DFT results

Within LDA, orthorhombic AgCu$_2$Sn [Amm2] (-1% biaxial strain in the (100) plane) is found to have an average DOS within approximately ±0.2 eV of the Fermi level of 0.258 states/eV per atom.
Within r2SCAN, face-centered cubic Ti is found to have an average DOS within approximately ±0.2 eV of the Fermi level of 1.570 states/eV per atom, a Fermi-surface average of v$_F$ of 3.471 10⁵ m/s, a Hill shear modulus of 39.72 GPa, a VRH-averaged elastic modulus E of 106.6 GPa, an elastic stiffness constant C$_{11}$ of 136.3 GPa and an elastic stiffness constant C$_{12}$ of 100.2 GPa. When Ti (P63/mmc) is measured, the Young's modulus is 103 GPa (298 K, wire). When Ti (α (hcp), P63/mmc) is measured, the shear modulus is 45.6 GPa (293 K).
cubic Sn$_3$Bi$_2$ [Pn-3m] (at 2 GPa) was studied in LDA (remark: doubtful: the k-mesh, or the interpolation on it, may be too coarse), where its average DOS within approximately ±0.2 eV of the Fermi level equals 0.310 states/eV per atom.
NaBaIn2GaP4 [P-42m] (-4.5% uniaxial strain along [001], other dimensions held) was studied in PBEsol+D3(BJ) (remark: doubtful), where its average DOS within approximately ±0.2 eV of the Fermi level equals 0.047 states/eV per atom.
rhombohedral V$_5$CN$_4$ [R-3m] was studied in r2SCAN, where its average DOS within approximately ±0.2 eV of the Fermi level equals 0.725 states/eV per atom.
Within LDA, orthorhombic TiTa$_2$NbC$_4$ [Cmmm] (-0.8% biaxial strain in the (001) plane) is found to have an average DOS within approximately ±0.2 eV of the Fermi level of 0.324 states/eV per atom, a strain energy E$_s$ of 3.129 meV per atom and a mean in-plane stress σ$_∥$ (positive = tensile) of -5.817 GPa.
monoclinic Mn$_2$CoNi [P2/m] was studied in PBEsol, where its average DOS within approximately ±0.2 eV of the Fermi level equals 1.623 states/eV per atom and its Fermi-surface average of v$_F$ equals 2.580 10⁵ m/s.
orthorhombic NiSi [Pmmn] (+1.2% biaxial strain in the (100) plane) was studied in RPBE, where its average DOS within approximately ±0.2 eV of the Fermi level equals 0.270 states/eV per atom and its Fermi-surface average of v$_F$ equals 5.727 10⁵ m/s.
Within PBE, tetragonal Hf$_3$TiN$_4$ [I4/mmm] (+2.4% biaxial strain in the (001) plane, other dimensions held) is found to have an average DOS within approximately ±0.2 eV of the Fermi level of 0.380 states/eV per atom, a strain energy E$_s$ of 25.05 meV per atom and a mean in-plane stress σ$_∥$ (positive = tensile) of 14.10 GPa.
Within LAK, tetragonal Ti$_2$Ta$_2$VN$_5$ [I4mm] is found to have an average DOS within approximately ±0.2 eV of the Fermi level of 0.466 states/eV per atom.
cubic Mo$_6$CuPt [Pm-3] was studied in PW91, where its average DOS within approximately ±0.2 eV of the Fermi level equals 0.840 states/eV per atom.
Within LDA, orthorhombic RuPdZn$_2$ [Pmm2] (+1% biaxial strain in the (010) plane) is found to have an average DOS within approximately ±0.2 eV of the Fermi level of 0.733 states/eV per atom, a Fermi-surface average of v$_F$ of 3.550 10⁵ m/s, a strain energy E$_s$ of 2.138 meV per atom and a mean in-plane stress σ$_∥$ (positive = tensile) of 2.686 GPa.